Simulation summary

Within PBEsol, hexagonal HfZr<sub>7</sub>N<sub>8</sub> (space group No. 187) is found to have an average DOS within approximately ±0.4 eV of the Fermi level of 0.265 states/eV per atom, a Voigt–Reuss–Hill shear modulus of 160.9 GPa, a Young's modulus (Voigt–Reuss–Hill average) of 401.8 GPa, a C<sub>11</sub> of 510.0 GPa, a C<sub>12</sub> of 150.0 GPa and a C<sub>13</sub> of 132.0 GPa. monoclinic La<sub>2</sub>RuRh<sub>3</sub>Si<sub>2</sub>P<sub>2</sub> (space group No. 5) was studied in PBEsol, where its average DOS within approximately ±0.4 eV of the Fermi level equals 0.532 states/eV per atom and its excess enthalpy over a mechanical mixture of I4mm LaRu<sub>2</sub>SiP and I4mm LaRh<sub>2</sub>SiP equals 0.835 meV atom⁻¹. A neutral Ni-on-Nb antisite in NbNi2 (space group I4/mmm) (27-atom cell) was studied in HSE06, where its average DOS within approximately ±0.4 eV of the Fermi level equals 0.438 states/eV per atom. Silicon-site bismuth (next to 4 Hf, 4 Nb and 1 Zr) in tetragonal HfZrNb<sub>2</sub>Si<sub>2</sub> (space group No. 107) (1 in every 10 substituted) was studied in vdW-DF-cx, where its average DOS within approximately ±0.4 eV of the Fermi level equals 0.478 states/eV per atom.